## ordered Hf0.75Ti0.25SSe [Cm], atomically thin sheet, thickness of 2 layers
HSE03 results
calculated lowest direct band-gap energy E_dir: 0.837 eV
hole effective mass (harmonic mean over directions): 0.193 mₑ

## AlLiP2S6 [C2/c], atomically thin sheet, layer count 1
rev-vdW-DF2 results
cleavage energy Ecl: 0.3 J/m2

## Mg5O6Zn [P4/mmm], neutral zinc antisite on the magnesium site (site 1 of 3), supercell size: 48 atoms
DSH results
calculated largest spacing between adjacent energy levels near the Fermi level: 6.618 eV
calculated energy separation between the highest filled and lowest empty states: 6.618 eV

## BaIrO3 (barium iridate) [P63mc], (10-10) surface plane, 9.9 Å slab
MACE-MPA-0 (machine-learned potential) results
E_surf: 0.5 J/m2

## FrGaP [Immm], Si substituting for P, 10% Si
r2SCAN+D4+SOC results
electronic DOS in a window of about ±0.4 eV centered on the Fermi energy: 0.236 states/eV per atom

## PuBr3 (plutonium tribromide) [Cmcm], neutral bromine antisite on the plutonium site, supercell size: 24 atoms
PBEsol+U results
total magnetization of the cell: 23.79 μB
maximum atom-resolved spin moment: 4.777 μB

## AgAl (0001) surface [P63/m], 9.4 Å slab
AM05 results
remark: doubtful: it includes the strain energy of another functional's geometry
E_surf: 0.9 J/m2

## BInIr3 [Pm-3m], neutral vacancy on the indium sublattice, supercell size: 40 atoms
r²SCAN results
average outward relaxation of the first-neighbor shell around the defect: 0.015 Å
maximum host-atom displacement: 0.026 Å

## rhombohedral Bi2Se3 [R-3m]
optB88-vdW results
calculated largest spacing between adjacent energy levels near the Fermi level: 0.332 eV
calculated energy separation between the highest filled and lowest empty states: 0.332 eV
experiment: band gap 0.27 eV (tetradymite, 298 K)

## InBi (indium bismuthide) [P4/nmm], indium-site germanium, on 1 of 16 sublattice sites
r²SCAN results
remark: doubtful: it includes the strain energy of another functional's geometry
substitutional energy: 0.6 eV

## HfZrCSi [P4/mmm], (110) surface, 10.0 Å film
SevenNet-0 (machine-learned potential) results
E_surf: 0.7 J/m2

## AlNi4V [C2/m]
r²SCAN results
electronic DOS in a window of about ±0.4 eV centered on the Fermi energy: 0.799 states/eV per atom
arithmetic mean of the Voigt and Reuss shear moduli: 80.52 GPa
Young's modulus E in the Hill approximation: 214.2 GPa
Poisson's ratio νH in the Hill approximation: 0.330
aggregate compressional wave velocity VP: 6.408 km/s
transverse elastic wave velocity in the polycrystal: 3.229 km/s

## Br6CrCs2In [Fm-3m], neutral oxygen interstitial, supercell size: 30 atoms
HSE06 results
remark: not the ground state
calculated largest spacing between adjacent energy levels near the Fermi level: 2.018 eV
calculated energy separation between the highest filled and lowest empty states: 2.018 eV
total magnetization of the cell: 11 μB

## AuGeLa2 [Fm-3m]
r2SCAN+SOC results
electronic DOS in a window of about ±0.2 eV centered on the Fermi energy: 1.212 states/eV per atom
mean carrier speed at the Fermi energy: 2.291 10⁵ m/s

## ScSiZr [P4/nmm], neutral scandium antisite on the zirconium site, relative to the pure elements, supercell of 24 atoms
vdW-DF-cx results
remark: doubtful: it includes the strain energy of another functional's geometry
formation enthalpy: 0.1 eV

## CCrMoSi2Y2 (010) surface [Cm], 3.7 Å slab
r2SCAN+rVV10 results
electron work function: 3.7 eV

## Cu2RuY4Zn [R-3m], copper-site iron, on 1 of 8 sublattice sites
PET-OMat-S (machine-learned potential) results
substitutional energy: 0.9 eV

## SrSbO3 [R3]
PBEsol+D3(BJ) results
average volume per atom: 15 Å³/atom

## AsOY (100) surface [Imm2], 3.9 Å slab
LDA results
ionization potential: 4.3 eV

## AgMg5Rh [P4/mmm], neutral interstitial silver, relative to the pure elements, supercell of 28 atoms
optB88-vdW results
remark: doubtful: it includes the strain energy of another functional's geometry
formation enthalpy: -0.6 eV

## ordered Sr1.5Ca0.5ScAg4Ge3 [Fmm2]
r²SCAN results
ρ_calc: 6.376 g/cm^3
mean nearest-neighbor separation: 2.776 Å
a-axis lattice constant: 8.531 Å
b lattice parameter: 8.603 Å
c: 24.01 Å
average nearest-neighbor distance around Ca (CN = 12): 3.326 Å

## In2Ga2BAs5 [Cm], neutral In interstitial, 50-atom cell
r2SCAN+D3(BJ)-ATM results
remark: doubtful: the moment doesn't fit the electron count, so bands are partly filled on this k-mesh
total magnetization of the cell: 0.834 μB
maximum atom-resolved spin moment: 0.054 μB

## Ge2Ni2Pd4Si [Amm2]
r²SCAN results
a-axis lattice constant: 3.518 Å
b lattice parameter: 10.88 Å
c: 6.409 Å

## NpP [Fm-3m], Se substituting for P, 12.5% Se
BEEF-vdW results
electronic DOS in a window of about ±0.4 eV centered on the Fermi energy: 2.562 states/eV per atom
electron spin polarization in an energy window around EF: 87.84 %
total magnetization of the cell: 31.01 μB
maximum atom-resolved spin moment: 3.700 μB

## monoclinic Ga2S3 [Cc], Cd substituting for Ga (site 2 of 2), 1 in 12
r2SCAN+rVV10 results
substitutional energy: 1.5 eV

## IrMg3Pt2Y3 [P31m], neutral interstitial iridium, relative to the pure elements, supercell of 27 atoms
SevenNet-l3i5 (machine-learned potential) results
formation enthalpy: 1.0 eV

## SbSe4Y5 [C2/m], selenium-site phosphorus (site 2 of 2), on 1 of 20 sublattice sites
SevenNet-l3i5 (machine-learned potential) results
substitutional energy: -0.4 eV

## AsCu3Se4 [I-42m], copper-site iridium (site 2 of 2), on 1 of 12 sublattice sites
BLYP results
electronic DOS in a window of about ±0.4 eV centered on the Fermi energy: 0.412 states/eV per atom

## NdTl3 [Pm-3m]
BEEF-vdW results
electronic DOS in a window of about ±0.4 eV centered on the Fermi energy: 1.533 states/eV per atom
maximum atom-resolved spin moment: 3.259 μB

## LaTi2FeO6 [R3], neutral Ti-on-La antisite, 40-atom cell
HSE06 results
remark: doubtful
total magnetization of the cell: 13 μB
maximum atom-resolved spin moment: 3.693 μB

## IrRhSiZn [F-43m]
PET-MAD-S 1.6 (machine-learned potential) results
average volume per atom: 13 Å³/atom

## Cu4Sc3Sn2 [P31m], neutral tin antisite on the scandium site, relative to the pure elements, supercell of 27 atoms
PET-OMAD-S (machine-learned potential) results
formation enthalpy: 1.8 eV